First-principles data

Task: estimate the DFT-PBEsol result for trigonal As2 Bi1 Y3 (P3̄m1).
Answer: formation energy -1.37 eV/atom

Q: What does DFT (LDA) give for monoclinic Al1 N3 Sc2 (P2/m)?
A: The formation energy is -1.96 eV/atom.

Task: estimate the DFT-PBEsol result for monoclinic ordered Mg₀.₅Zn₀.₅SiAs₂ (Pc).
Answer: formation energy -0.22 eV/atom

Task: estimate the DFT-PBEsol result for tetragonal Fe3 Ti2 Y1 (P4/mmm).
Answer: formation energy -0.18 eV/atom

Task: estimate the vdW-DF-cx result for monoclinic Br1 Ga1 I1 (C2/m).
Answer: formation energy -0.93 eV/atom

Q: What does MS-PBEl give for trigonal Ca2 La1 S3 (P3̄m1)?
A: The formation energy is -2.15 eV/atom.

Task: estimate the DFT (r2SCAN) result for cubic Cu2 Mo1 (Fd3̄m).
Answer: formation energy 0.21 eV/atom

Task: estimate the DFT-PBEsol result for tetragonal Al2 Bi4 Sn1 Zn1 (I4̄2m).
Answer: formation energy 0.11 eV/atom

Q: What does hybrid DFT (HSE06) give for trigonal ordered Hf₀.₅Ti₀.₅SnC₂ (P3m1)?
A: The formation energy is 0.27 eV/atom.

Q: What does DFT-PBEsol give for monoclinic Pt2 Se4 Te2 W1 (C2/m) (remark: doubtful: it includes the strain energy of another functional's geometry)?
A: The formation energy is -0.10 eV/atom.

Task: estimate the optB88-vdW result for HfNbRuZn (I4/mmm).
Answer: formation energy -0.25 eV/atom

Task: estimate the r2SCAN+rVV10 result for tetragonal C1 In1 La1 (P4/nmm).
Answer: formation energy 0.30 eV/atom

Q: What does DFT (r2SCAN) give for monoclinic C1 N3 Ta3 W1 (Pm)?
A: The formation energy is -1.01 eV/atom.

Task: estimate the DFT (LDA) result for NiCN2 (P-6m2) (remark: doubtful: it includes the strain energy of another functional's geometry).
Answer: formation energy 0.07 eV/atom

Task: estimate the mBEEF result for monoclinic O6 Pd2 Pt1 Rh3 (C2/m) (remark: doubtful: it includes the strain energy of another functional's geometry).
Answer: formation energy -0.81 eV/atom

Q: What does hybrid DFT (HSE06) give for cubic nickel mononitride (F4̄3m)?
A: The formation energy is 0.86 eV/atom.

Q: What does rSCAN give for orthorhombic Al1 Sc1 Sn1 (Cmcm)?
A: The formation energy is -0.43 eV/atom.

Task: estimate the DFT-PBEsol result for Sc3N2S (Immm).
Answer: formation energy -1.94 eV/atom

Task: estimate the DFT-PBEsol result for tetragonal As4 Be1 Cd1 Sn2 (I4̄).
Answer: formation energy -0.10 eV/atom

Q: What does r2SCAN+rVV10 give for cubic Au3 Ru1 (Pm3̄m)?
A: The formation energy is 0.46 eV/atom.

Q: What does PET-OMat-S (machine-learned potential) give for cubic In2 N1 Pt6 (Fm3̄m)?
A: The formation energy is 0.04 eV/atom.

Q: What does PBEsol+D3(BJ) give for orthorhombic O4 S1 Te1 (Ima2) (remark: doubtful: it includes the strain energy of another functional's geometry)?
A: The formation energy is -1.18 eV/atom.

Q: What does r2SCAN+D4+SOC give for rhombohedral ordered In₀.₂Ga₀.₄Al₀.₄N (R3m) (remark: doubtful: it includes the strain energy of another functional's geometry)?
A: The formation energy is -0.91 eV/atom.

Task: estimate the DFT-PBEsol result for tetragonal Br2 F4 Mo1 Rb2 (I4/mmm).
Answer: formation energy -2.20 eV/atom